Simulation summary

| Crystal | Space group | System | Functional | Result |
|---|---|---|---|---|
| monoclinic ordered VSe₀.₇₅S₁.₂₅ | Cm, #8 | - | rVV10 | lowest zone-center optical phonon frequency (negative if imaginary) 98.47 1/cm |
| Hg3ZnSTe3 | R3m | -1.2% biaxial strain in the (11-20) plane | SevenNet-0 (machine-learned potential) | lowest zone-center optical phonon frequency (negative if imaginary) 17.97 1/cm |
| tetragonal EuP₂O₄I | P4/mmm, #123 | - | DFT-HSE06 | lowest zone-center optical phonon frequency (negative if imaginary) -520.8 1/cm |
| rhombohedral ZrSi₃Ge₄ | R3m, #160 | - | PET-OMAD-S (machine-learned potential) | lowest zone-center optical phonon frequency (negative if imaginary) -30.15 1/cm |
| orthorhombic FeTi₂ | Cmcm, #63 | - | DFT-r2SCAN | lowest zone-center optical phonon frequency (negative if imaginary) 136.9 1/cm |
| cubic WBaF₆ | Fm3̄m, #225 | uniaxial [001] strain of +2%, laterally clamped | DFT-r2SCAN | lowest zone-center optical phonon frequency (negative if imaginary) 28.47 1/cm |
| tetragonal ordered TaTiGe₀.₅Si₀.₅ | P4mm, #99 | - | SevenNet-0 (machine-learned potential) | lowest zone-center optical phonon frequency (negative if imaginary) 79.81 1/cm |
| tetragonal AlGaBeSe₄ | I4̄, #82 | (001) in-plane biaxial strain of -0.8% | DFT-PBEsol | lowest zone-center optical phonon frequency (negative if imaginary) 90.77 1/cm |
| tetragonal Al₂MgSe₄ | I4̄2m, #121 | - | DFT (LDA) | lowest zone-center optical phonon frequency (negative if imaginary) 86.09 1/cm; average high-frequency dielectric constant 5.882; polarization-averaged long-wavelength refractive index 2.425; refractive index difference n_e − n_o -0.079 |
| rhombohedral IrKF₆ | R3̄m, #166 | - | SevenNet-0 (machine-learned potential) | lowest zone-center optical phonon frequency (negative if imaginary) -41.92 1/cm |
| orthorhombic SnGeSi₄ | Imm2, #44 | under 1 GPa | DFT-PBEsol | lowest zone-center optical phonon frequency (negative if imaginary) 69.76 1/cm; average lattice thermal conductivity at 300 K 42.49 W/(m·K); orientation-averaged phonon thermal conductivity at 300 K for isotopically pure material 47.58 W/(m·K) |
| tetragonal Cu₂SrO₂ | I4₁/amd, #141 | uniaxial [001] strain of +1% | DFT-r2SCAN | lowest zone-center optical phonon frequency (negative if imaginary) 51.88 1/cm; average lattice thermal conductivity at 300 K 3.019 W/(m·K); lattice thermal conductivity κ_⊥ (normal to c) at 300 K 2.917 W/(m·K); c-axis lattice thermal conductivity at 300 K 3.221 W/(m·K); orientation-averaged phonon thermal conductivity at 300 K for isotopically pure material 3.033 W/(m·K) |
| monoclinic PtSnS₂TeSe | C2/m, #12 | uniaxial [010] strain of -1.2% | rVV10 | lowest zone-center optical phonon frequency (negative if imaginary) 60.56 1/cm |
| tetragonal Pt₄Mo | I4/m, #87 | (001) in-plane biaxial strain of -1% | DFT-HSE06 | lowest zone-center optical phonon frequency (negative if imaginary) 118.1 1/cm |
| Na4BaSb2 | R-3m | on the lattice of Na4BaAs2 | DFT-r2SCAN | lowest zone-center optical phonon frequency (negative if imaginary) 45.21 1/cm |
| rhombohedral TiW₂Si₂C₅ | R3m, #160 | uniaxial [0001] strain of +3% | DFT-PBEsol | lowest zone-center optical phonon frequency (negative if imaginary) 45.07 1/cm |